* Zn$_3$Cu$_6$As$_4$S$_{12}$ (space group R3): r2SCAN meta-GGA density 4.39 g/cm³, energy above competing phases 34 meV/atom, cohesive energy 3.41 eV/atom; vs expt.: density = 4.3 g/cm³ (nowackiite, single crystal, calculated from cell, X-ray)
* BeNi$_2$Si$_2$P (space group R3m): r2SCAN meta-GGA density 4.85 g/cm³, cohesive energy 4.68 eV/atom, states at Fermi level 0.173 per eV per atom
* Na2CuMnCl6 (space group P21/c): r2SCAN+rVV10 density 3.03 g/cm³, cohesive energy 3.36 eV/atom
* AgCsSe (space group P4/nmm): r2SCAN meta-GGA density 5.74 g/cm³, energy above competing phases 36 meV/atom, cohesive energy 2.81 eV/atom
* CrRbF$_3$ (space group P4/mbm): r2SCAN+U density 4.22 g/cm³, energy above competing phases 34 meV/atom
* Fe$_4$CeAs$_{12}$ (space group Im$\bar{3}$), non-spin-polarized: r2SCAN meta-GGA density 7.44 g/cm³, cohesive energy 3.69 eV/atom
* AuUO4 (space group P21/c): r2SCAN meta-GGA density 9.58 g/cm³, cohesive energy 5.45 eV/atom
* LiCaYF6 (space group I41/a): r2SCAN meta-GGA density 3.64 g/cm³, energy above competing phases 34 meV/atom, cohesive energy 5.54 eV/atom
* NiFr$_3$Cl$_5$ (space group P2$_1$/m): r2SCAN+U density 4.99 g/cm³, energy above competing phases 22 meV/atom
* GaTi$_3$ (space group Pm$\bar{3}$m): r2SCAN meta-GGA density 5.51 g/cm³, states at Fermi level 0.879 per eV per atom
* Eu2ScO3Cl (space group P4/nmm): DFT (PBE) density 6.10 g/cm³, cohesive energy 5.66 eV/atom
* GaPtPd$_2$ (space group P4/mbm): r2SCAN meta-GGA density 13.41 g/cm³, energy above competing phases 13 meV/atom, cohesive energy 4.66 eV/atom, states at Fermi level 0.63 per eV per atom
* TaFe2 (space group P63/mmc): r2SCAN meta-GGA density 12.00 g/cm³, energy above competing phases -11 meV/atom, cohesive energy 5.85 eV/atom, states at Fermi level 0.84 per eV per atom
* L12 PtMn$_3$ (space group Pm$\bar{3}$m): DFT (PBE) density 11.59 g/cm³, energy above competing phases 35 meV/atom, cohesive energy 4.52 eV/atom, states at Fermi level 0.73 per eV per atom
* Li3MgTaO5 (space group P-1): r2SCAN meta-GGA density 5.48 g/cm³
* BeTiSi (space group P6$_3$/mmc): r2SCAN meta-GGA density 3.74 g/cm³, cohesive energy 4.94 eV/atom, states at Fermi level 0.24 per eV per atom